Relaxed structures from a DFT study of the aqueous equilibrium [Au(C2H3N3)(OH)] + C2H2N3⁻ ⇌ [Au(C2H2N3)2]⁻ + H2O; ligand, in any protonation state: 1,2,4-triazole

They can include metastable forms and fragments. Learned potentials proposed many of the starting structures.

A dissolved species (1 Au, 4 C, 4 H and 6 N atoms, charge -1, singlet), relaxed in B3LYP-D4 in a continuum of water:
15
pbc="F F F"
Au 0.021 0.004 -0.031
C -2.41 2.813 -1.735
N -2.097 3.571 -0.653
C -1.276 2.767 0.032
N -1.099 1.591 -0.593
N -1.834 1.616 -1.743
H -3.075 3.144 -2.534
H -0.797 3.008 0.981
C 2.838 -2.799 0.926
N 1.778 -3.586 1.239
C 0.739 -2.787 0.975
N 1.14 -1.586 0.528
N 2.504 -1.588 0.494
H 3.878 -3.118 1.017
H -0.312 -3.049 1.099

A dissolved species (1 Au, 4 C, 4 H and 6 N atoms, charge -1, singlet), relaxed in B3LYP-D4 in a continuum of water:
15
pbc="F F F"
Au 0.005 -0.005 0.019
C 0.017 -4.004 -0.831
N 1.166 -3.738 -1.502
C 1.308 -2.42 -1.317
N 0.308 -1.914 -0.577
N -0.535 -2.939 -0.258
H -0.427 -4.998 -0.759
H 2.122 -1.808 -1.705
C 0.101 3.884 1.274
N -1.251 3.825 1.179
C -1.455 2.57 0.764
N -0.299 1.904 0.615
N 0.717 2.753 0.945
H 0.649 4.773 1.589
H -2.426 2.117 0.564

A dissolved species (1 Au, 4 C, 4 H and 6 N atoms, charge -1, singlet), relaxed in B3LYP-D4 in a continuum of water:
15
pbc="F F F"
Au 0.063 0.116 0.059
C -3.037 -2.251 -1.161
N -2.067 -3.08 -1.625
C -0.948 -2.425 -1.295
N -1.219 -1.269 -0.667
N -2.576 -1.15 -0.578
H -4.105 -2.458 -1.252
H 0.068 -2.763 -1.495
C 1.829 1.628 2.056
N 1.347 1.503 0.788
C 1.936 2.539 0.13
N 2.719 3.246 0.928
N 2.65 2.659 2.169
H 1.563 0.955 2.87
H 1.776 2.75 -0.927

A dissolved species with 12 outer waters (1 Au, 4 C, 28 H, 6 N and 12 O atoms, charge -1, singlet), relaxed in B3LYP-D4 in a continuum of water:
51
pbc="F F F"
Au -0.711 -0.963 0.599
C -2.684 2.439 -0.541
N -2.42 2.868 0.713
C -1.725 1.852 1.246
N -1.568 0.858 0.366
N -2.187 1.233 -0.793
H -3.238 3.015 -1.283
H -1.329 1.818 2.259
C 1.534 -4.388 0.771
N 0.387 -4.966 1.189
C -0.481 -3.944 1.207
N 0.101 -2.804 0.823
N 1.406 -3.086 0.538
H 2.476 -4.919 0.635
H -1.53 -4.01 1.493
O 0.465 0.716 3.737
H 1.024 0.182 4.321
H 1.022 0.876 2.941
O -0.151 -1.229 -3.58
H 0.554 -1.499 -2.944
H -1.006 -1.311 -3.1
O -4.898 6.067 -0.369
H -4.296 5.802 0.37
H -4.302 6.302 -1.095
O 2.039 -1.691 -1.926
H 2.132 -0.748 -1.651
H 1.879 -2.18 -1.091
O -3.295 5.249 1.722
H -2.521 5.821 1.835
H -2.929 4.376 1.386
O -0.095 1.45 -2.844
H -0.85 1.427 -2.221
H -0.087 0.538 -3.225
O -0.049 -7.624 1.819
H 0.126 -7.707 2.768
H 0.11 -6.66 1.615
O 2.066 1.153 1.486
H 2.578 0.3 1.465
H 2.715 1.831 1.731
O 2.134 1.018 -1.315
H 1.968 1.156 -0.356
H 1.306 1.267 -1.796
O -2.658 -1.074 -2.355
H -2.788 -1.746 -1.668
H -2.541 -0.228 -1.852
O 3.357 -1.221 1.331
H 2.687 -1.876 1.007
H 4.006 -1.16 0.613
O 4.431 2.297 -2.097
H 3.583 1.872 -1.819
H 4.251 3.248 -2.064

A dissolved species with 12 outer waters (1 Au, 4 C, 28 H, 6 N and 12 O atoms, charge -1, singlet), relaxed in B3LYP-D4 in a continuum of water:
51
pbc="F F F"
Au -0.443 -1.507 -1.945
C -3.697 -3.531 -3.371
N -2.905 -3.829 -4.424
C -1.745 -3.233 -4.113
N -1.822 -2.606 -2.934
N -3.084 -2.796 -2.449
H -4.733 -3.855 -3.271
H -0.844 -3.243 -4.724
C 1.577 -0.702 0.206
N 0.912 -0.386 -0.935
C 1.328 0.879 -1.208
N 2.187 1.309 -0.3
N 2.346 0.296 0.605
H 1.483 -1.655 0.722
H 0.993 1.459 -2.066
O -3.504 -5.313 -6.681
H -3.883 -4.69 -7.318
H -3.297 -4.759 -5.877
O -2.144 0.528 0.511
H -1.375 0.791 -0.016
H -1.872 -0.323 0.941
O 1.647 5.222 1.494
H 2.262 4.664 0.943
H 0.777 4.807 1.4
O 3.468 3.701 0.173
H 3.013 2.836 -0.032
H 4.025 3.508 0.961
O 7.359 3.558 3.535
H 7.353 3.3 4.468
H 6.43 3.409 3.228
O -4.151 -0.413 -1.18
H -3.783 -1.219 -1.608
H -3.412 -0.061 -0.628
O 2.885 4.695 3.892
H 2.297 4.179 4.463
H 2.349 4.897 3.084
O 4.806 3.166 2.601
H 4.544 2.213 2.683
H 4.144 3.667 3.135
O -5.612 -1.776 0.694
H -5.611 -1.276 1.524
H -5.157 -1.187 0.038
O -3.375 -3.436 0.343
H -3.252 -3.226 -0.611
H -4.2 -2.953 0.576
O -1.518 -1.896 1.616
H -1.708 -1.957 2.564
H -2.181 -2.494 1.18
O 4.089 0.529 2.684
H 3.609 0.293 3.491
H 3.422 0.42 1.938
